crystal & space group & functional & E$_{f}$ [eV per atom] \\
\hline
Ta$_{2}$Zn$_{3}$O$_{8}$ & C2/c & r²SCAN & -2.44 \\